Calculated properties

tetragonal Ta5Zr2 (I4/mmm) / r2SCAN meta-GGA / calculated band-gap energy 0.00 eV